Computed values

yttrium molybdenum aluminum carbide YMoAlC (C2/c); PET-MAD, harmonic, on a structure that the potential relaxed and DFT didn't; frequency of the softest zone-centre optic mode with a machine-learning interatomic potential (negative when imaginary): 124 1/cm; ω_max(Γ) (MLIP, no LO-TO splitting): 556 1/cm; lowest phonon frequency at cell-doubling wavevectors from a machine-learning potential (negative if imaginary): 45 1/cm; wavenumber of the largest imaginary mode from a machine-learned force field (written as negative, 0 if absent): 0 1/cm; highest phonon wavenumber calculated with a machine-learning force field: 557 1/cm; MLIP-predicted mean phonon wavenumber: 260 1/cm
vanadium gold germanide V2AuGe (I-4m2); DFT-r2SCAN; net spin moment: 0.1 μB per atom
LiCo2Ga intermetallic (I4/mmm); DFT-r2SCAN; calculated E_gap: 0.0 eV
nickel aluminum germanide NiAl3Ge3 (P-3m1); DFT-r2SCAN; heat of formation: -0.2 eV/atom
palladium telluride Pd5Te2 (C2/m); DFT-r2SCAN; net spin moment: 0.0 μB per atom
sodium niobium selenide Na2NbSe3 (P-1); r2SCAN+rVV10; atomic volume: 22 Å³ per atom
ZrMnAu2 intermetallic (P2_1/m); DFT-r2SCAN; maximum local magnetic moment: 4.12 μB; saturation magnetic polarisation Js: 0.00 T; absolute spin polarisation at the Fermi level: 0.00 %; magnetic energy difference ΔE = E_other − EFM (lowest-energy other order): -85 meV per magnetic atom
strontium technetium oxide Sr4Tc5O15 (P4/m), (100) face; DFT-r2SCAN; surface formation energy: 1.2 J m⁻²